First-principles data

compound; space group; case; method; remark; result; experimental value
TlCuSb2Te4; R3m; -; r²SCANh; -; net magnetic moment 0.00 μB per atom; -
V4ReSi3; I4/mcm; -; DFT-r2SCAN; -; rise of the highest Raman-active line for 1% of linear compression 22.1 cm⁻¹; -
Ta3Nb2C4N; C2/m, #12; -; DFT-r2SCAN; -; "shear modulus 206 GPa; Young's modulus 509 GPa"; -
MgRu2O8; P1, #1; (010) face; r²SCAN+rVV10; perhaps lowered by a distortion; surface energy 0.25 J/m²; -
GeSi8As7; P2/m; temperature: 300; DFT-HSE06; -; "lattice thermal conductivity in its best direction at 300 K by the Boltzmann equation in HSE06 51.16 W/(m K); mean lattice thermal conductivity with one isotope of each element at 300 K by the Boltzmann equation in HSE06 24.65 W/(m K); share of the heat-carrying phonons' scattering that is by four-phonon collisions at 300 K by the Boltzmann equation in HSE06 6.4 %; free path beyond which half of the heat is carried at 300 K by the Boltzmann equation in HSE06 230.2 nm; lattice thermal conductivity along a at 300 K by the Boltzmann equation in HSE06 18.09 W/(m K); lattice thermal conductivity along b at 300 K by the Boltzmann equation in HSE06 51.16 W/(m K)"; -
V2GeC; P6_3/mmc, #194; -; DFT-r2SCAN; -; "shear modulus 108 GPa; Young's modulus 273 GPa"; -
Ag2MgGeTe4; I-42m, #121; temperature: 900, bands: hse06; Boltzmann transport with scattering in proportion to the density of states (r²SCAN's bands fitted to HSE06's, with spin-orbit coupling); -; Seebeck coefficient without doping at 900 K, with scattering in proportion to the density of states -321 μV/K; -
Er2HfSeS4; Pnma, #62; -; DFT-r2SCAN; -; bulk modulus 94 GPa; -
Ga3Al5O12; R-3, #148; NM calculation; DFT-HSE06; -; "calculated least direct gap 6.07 eV; density 5.00 g/cm³"; -
HfSnO4; Pmmm, #47; (110) face; DFT-r2SCAN; -; surface energy 1.47 J/m²; -
In2GaAsSe3; P3m1, #156; -; r²SCAN with independent particles and HSE06's gap, at long wavelengths; -; "long-wave birefringence by independent particles 0.165; long-wave refractive index by independent particles 2.95"; -
FeCo3Be4; Im-3m, #229; (310) face; DFT-r2SCAN; -; surface energy 2.44 J/m²; -
orthorhombic NH4H2PO4; -; -; r²SCAN+rVV10; -; "shear modulus 5 GPa; Young's modulus 15 GPa"; NH4H2PO4 (I-42d): shear modulus 11 GPa, Young's modulus 29 GPa
ZnAl3ZrN5; P6_3mc, #186; -; DFT-r2SCAN; -; bulk modulus 202 GPa; -
LaAuPb; P6_3mc, #186; -; DFT-r2SCAN; -; "shear modulus 34 GPa; Young's modulus 87 GPa"; -
PdAu2Be3; P-3m1; -; DFT-r2SCAN; -; formation energy -0.26 eV per atom; -